Computed values

According to PET-OMAD-S (machine-learned potential), Ga₄AlN₅ (gallium aluminum nitride) in No. 82 has a cell volume per atom of 11 Å³ per atom.

At the r2SCAN+D3(BJ) level, Cs₄Li₄Te₃S in No. 107 (remark: doubtful: it includes the strain energy of another functional's geometry) shows a formation energy of -1.3 eV per atom.

At the TM level, Ti2IrSi2 in Immm shows a cell volume per atom of 15 Å³ per atom.

According to DFT (r2SCAN), 1T-VSe2 in P-3m1 has a net magnetic moment μ of 0.4 μ_B/atom.

According to DFT-PBEsol, K2NaBi in P63/mmc (-2% biaxial strain in the (0001) plane) has a lowest zone-center optical phonon frequency (negative if imaginary) of 32.45 1/cm.

According to DFT-PBEsol, Ti₂Ta₄N₃ (titanium tantalum nitride) in No. 8 has a formation energy of -1.2 eV per atom.

At the PET-MAD-S 1.6 (machine-learned potential) level, In₃GaAl₃P₇ (indium gallium aluminum phosphide) in No. 160 shows a formation energy of -0.5 eV per atom.

According to AM05, HfRuFe4 in F-43m has a mean density of states in a window of roughly ±0.2 eV centred on EF of 1.065 states/eV per atom, a spin polarization near EF of -22.91 % and a highest spin magnetic moment among all atomic sites of 2.276 μ_B.

At the SG4 level, CaPdAl₆ intermetallic in No. 123 (-2.4% biaxial strain in the (001) plane) shows a lowest zone-center optical phonon frequency (negative if imaginary) of 106.7 1/cm.

At the DFT-PBEsol level, Na₃AlAs₂ (sodium aluminum arsenide) in No. 72 (remark: doubtful) shows an ε(0) of 17.

According to DFT-PBEsol, CaCu₂O₃ (calcium copper oxide) in No. 65 has a formation energy of -1.4 eV per atom.

According to DFT (r2SCAN), Cs₂Rb₆TeSe₃ in No. 42 has a mh* (harmonic average over directions) of 2.317 m_0, a highest zone-center phonon frequency of the computed cell of 101.8 1/cm and an E_mix (ref. CsRb₃Te₂ and CsRb₃Se₂, both P-4m2) of 4.868 meV atom⁻¹.

According to rVV10, GeSbTe₃ in No. 11 (at 1 GPa) has a lowest zone-center optical phonon frequency (negative if imaginary) of 36.30 1/cm.

According to optB86b-vdW, Zr₂TiMo₃N₆ (zirconium titanium molybdenum nitride) in No. 149 has a cell volume per atom of 11 Å³ per atom.

At the DFT-PBEsol level, La₂GeCN₄F₂ in No. 12 (remark: doubtful: the cell and its end members may not have kept one structure) shows an E_mix (ref. LaCN₂F and LaGeN₂F, both Cmcm) of 31.65 meV atom⁻¹.

At the DFT (r2SCAN) level, W₂IrRh intermetallic in No. 139 shows a length of lattice vector a of 3.888 Å, a lattice parameter c of 7.806 Å, a crystallographic density Dx of 18.65 g/cm³ and a nearest-neighbor distance averaged over all atoms of 2.749 Å.

According to hybrid DFT (HSE06), CoMn₇ intermetallic in No. 225 has a computed band gap of 0.0 eV.

According to hybrid DFT (HSE06), D019 TiAl₃ has a computed band gap of 0.0 eV. As measured, TiAl3 (phase not stated) has a band gap of 0 eV (metallic, no gap).

At the PET-OMAD-S (machine-learned potential) level, KAlS3 in Cmc21 (remark: without LO-TO splitting) shows a maximum zone-center phonon frequency (no LO-TO splitting) of 471 1/cm.

According to DFT (r2SCAN), HfMnAu₄ intermetallic in No. 123 (at 4 GPa) (remark: without LO-TO splitting) has a maximum zone-center phonon frequency (no LO-TO splitting) of 186 1/cm.

According to hybrid DFT (HSE06), CaZrIr₂ intermetallic in No. 123 (-3% biaxial strain in the (001) plane) has a computed band gap of 0.0 eV.

According to DFT (LDA), TlAsTe₂ in No. 160 has a cell volume per atom of 29 Å³ per atom.

According to hybrid DFT (HSE06), B₃AlN₄ in No. 8 has a mean distance between the boron site and the 3 closest atoms of 1.614 Å.

According to DFT (LDA), SnSb₂Te₄ in No. 166 (-1.5% uniaxial strain along [1-100]) has an E_strained − E_unstrained of 1.192 meV atom⁻¹ and a uniaxial stress (tension positive) of -0.804 GPa.

According to DFT-PBEsol, TaCu3 in P4/mmm has a bulk resistivity at room temperature of 17 μΩ·cm.

At the rev-vdW-DF2 level, LuTaGe4 in Amm2 shows a mean density of states in a window of roughly ±0.2 eV centred on EF of 0.289 states/eV per atom.

At the OFR2 level, CaY₂InO (calcium yttrium indium oxide) in No. 123 shows a cell volume per atom of 21 Å³ per atom.

According to DFT-PBEsol, BaZrN₂ (barium zirconium nitride) in No. 122 (remark: doubtful) has a CBM effective mass of 0.40 m_0.

According to PET-OMat-S (machine-learned potential), YAgSSe in No. 35 (+0.75% uniaxial strain along [010]) has a cell volume per atom of 23 Å³ per atom.

According to hybrid DFT (HSE06), Mg₂CdZnO₄ (magnesium cadmium zinc oxide) in No. 99 (-4.5% biaxial strain in the (001) plane, other dimensions held) has a computed direct gap Eg,dir of 3.880 eV.

According to DFT (r2SCAN), Sc₄GeO₈ in No. 12 has a cell volume per atom of 12 Å³ per atom.

According to TM, RbYIn₂Br₆ (rubidium yttrium indium bromide) in No. 146 (remark: doubtful: it includes the strain energy of another functional's geometry) has a formation energy of -1.5 eV per atom.